Computed values

crystal & space group & system & theory & remark & result \\
\hline
ordered MnSe0.75Te0.25 & - & sheet, uniaxially strained by +0.75% along a shortest lattice vector & WC & doubtful & electron work function 4.1 eV \\
SrCaCu2O4 & P4/mmm & -0.5% biaxial strain in the (001) plane & PBE & - & DOS near EF (about ±0.2 eV) 0.183 states/eV per atom; energy relative to the unstrained structure 0.720 meV per atom; average of the two in-plane principal stresses (tension taken as positive) -1.869 GPa \\